Simulation summary

the gas-phase oxidative addition TaHCp2 + HF → TaH2Cp2F was studied in PW6B95-D3(BJ)//ωB97X-D3(BJ) (remark: the same calculation in ωB97M-V missed its lab check on transition metals' reaction enthalpies; strong spin-orbit coupling is left out), where its H(products) − H(reactants) at 298 K equals -186.2 kJ/mol. Within ωB97M-V//ωB97X-D3(BJ), the protonolysis reaction GeH3OCH3(g) + CH3OH(g) → GeH2(OCH3)2(g) + H2(g) is found to have a H(products) − H(reactants) at 298 K of -36.8 kJ/mol, a ΔG_rxn (100 °C, 1 bar) of -19.4 kJ/mol, a ΔG_rxn (200 °C, 1 bar) of -14.6 kJ/mol, a ΔG_rxn (300 °C, 1 bar) of -10.0 kJ/mol and a ΔG_rxn (400 °C, 1 bar) of -5.6 kJ/mol. the gas-phase ligand exchange Ir(cod)Cp + AlCl3 → Ir(cod)Cl + AlCpCl2 (cod: 1,5-cyclooctadiene) was studied in PW6B95-D3(BJ)//ωB97X-D3(BJ) (remark: not checked against measurements), where its H(products) − H(reactants) at 298 K equals 141.2 kJ/mol. the gas-phase abstraction Al(CH3CH(CH3)O)(CH3)2 + H → Al(CH3CH(CH3)O)(CH2)(CH3) + H2 was studied in PW6B95-D3(BJ)//ωB97X-D3(BJ), where its H(products) − H(reactants) at 298 K equals -18.4 kJ/mol.